According to PET-MAD, by classical dynamics at 300 K, triclinic Zr<sub>3</sub>O<sub>3</sub>N<sub>2</sub> [P-1] (temperature: 1200) has a linear thermal expansion at 300 K in dynamics under a universal potential of 4.9 10⁻⁶/K.
According to r2SCAN, the (100) surface of Sc2GeSe [I41/amd] has a surface energy of 0.73 J/m².
At the PBEsol level, inverse spinel Mg<sub>2</sub>TiO<sub>4</sub>(001) surface [Imma] shows a surface energy of 1.00 J/m².
According to r2SCAN, Ca15Hf2Ti13Tc2O48 [P1] has a bulk modulus of 167 GPa.